Q: What does DFT-r2SCAN give for an O atom (bonded to 2 In, 1 Ga and 1 Zn; 2.91 Å from the defect) at an O vacancy (charge +2; the missing O was bonded to 1 In and 2 Zn; nearest metals In at 2.2 Å, Zn at 2.4 Å, Zn at 2.5 Å, Ga at 2.7 Å and Ga at 2.8 Å) in amorphous InGaZnO4 (remark: not checked against measurements; a learned potential made the glass; without the cell's charged background, about 0.2 eV higher per unit of positive charge; with the core hole its sign may differ)?
A: The O 1s XPS binding energy shift (initial-state approximation) referenced to the mean of all O sites in the defect-free film is 0.38 eV and the O 1s binding energy shift in the initial-state approximation, relative to the same atom without the defect is -0.02 eV.